| Crystal | Space group | Case | Method | Remark | Result |
|---|---|---|---|---|---|
| amorphous ternary oxide containing indium and zinc in a mole ratio of 5 to 1 | - | O atom (bonded to 2 In and 2 Zn; 3.22 Å from the defect) at interstitial H (charge +1; as a hydroxyl; nearest metals Zn at 2.4 Å, In at 2.6 Å, Zn at 2.7 Å, In at 2.7 Å and In at 2.8 Å) | r2SCAN meta-GGA | not checked against measurements; a learned potential made the glass; without the cell's charged background, about 0.2 eV higher per unit of positive charge; with the core hole its sign may differ | O 1s binding energy shift without final-state effects, relative to the O average in the defect-free film 0.21 eV; change in the atom's initial-state O 1s binding energy on introducing the defect 0.10 eV |
| adsorbate-free Mo(110) | - | band of the C-H stretch of CH3 bonded to three Mo (the 2nd highest in wavenumber of 3 such; one mode per cell) at the reacting site after the step InMe3 → InMe2* + Me*, 1.1 nm² supercell | GGA-PBEsol | not checked against measurements; the product may have lower forms | infrared intensity I⊥ (per cell, field perpendicular to the surface plane) 0.1 km/mol |
| single-electron reduction of the [WO2Cl(OH)2(H2O)]⁻ anion to the [WOCl(OH)4]²⁻ dianion in aqueous solution | - | - | ωB97M-V/SMD//B3LYP-D4 with 12 explicit outer waters | the method's mean absolute error on like measurements is 0.19 V | standard reduction potential vs. SHE -0.87 V |
| NiAl | Pm-3m | randomly placed Nb atoms on Al sites, 11.8 per 100 lattice sites, or 24% of the Al sites, begun with parallel moments | GGA-PBEsol | - | rms displacement u_rms of atoms from their lattice sites 0.16 Å; ε_max, largest principal strain against the volume-matched perfect crystal, in any cell, ±2 pp 2.2 % |
| the gas-phase protolysis W(CH3)5F + HF → W(CH3)4F2 + CH4 | - | - | ωB97M-V//ωB97X-D3(BJ) | this method missed its lab check on transition metals' reaction enthalpies | ΔHr(T = 298 K) -156.5 kJ/mol; ΔrG(100 °C, 1 bar) -153.6 kJ/mol; ΔrG(200 °C, 1 bar) -152.5 kJ/mol; ΔrG(300 °C, 1 bar) -151.1 kJ/mol; ΔrG(400 °C, 1 bar) -149.6 kJ/mol |
| diamond(111), with one H on each top C atom, after replacing 1.1 H per nm² by F | - | reaction H(surface) + HF(g) → F(surface) + H2(g), 0.88 nm² cell | RPBE//r²SCAN+rVV10 | r2SCAN+rVV10 missed its lab check on metals | mean energy change of the reaction on going from zero to this coverage 0.84 eV |
| Al2SeTe2 monolayer, α-In2Se3 structure, tellurium-aluminum-selenium-aluminum-tellurium from the bottom | - | in a form with both metals fourfold, on the polar form's lattice | r2SCAN meta-GGA | not checked against measurements | ΔE_tot w.r.t. the polar polymorph 86.97 meV per 5-atom cell |
| gas-phase abstraction reaction of Br atoms with Si(CH3)4 to give Si(CH2)(CH3)3 and HBr | - | - | collision-limit rate theory on PBE0-D3(BJ)//ωB97X-D3(BJ) | no saddle was found, and the real rate may be far lower | upper bound on log10 k_HPL at 100 °C (k in cm³/molecule/s) -14.1; upper bound on log10 k_HPL at 200 °C (k in cm³/molecule/s) -12.5; upper bound on log10 k_HPL at 300 °C (k in cm³/molecule/s) -11.4; upper bound on log10 k_HPL at 400 °C (k in cm³/molecule/s) -10.7 |